Computed values

Task: estimate the PBEsol result for CaZrZnGa intermetallic in F4̄3m.
Answer: formation energy from the elements -0.2 eV atom⁻¹